## tetragonal Mn2K2RbF7 (space group I4/mmm, #139)
PBE results
remark: not the ground state
calculated VBM–CBM gap: 1.6 eV